Within DFT-r2SCAN, Al3IrSr (No. 74) is found to have a computed Eg^SOC of 0.00 eV.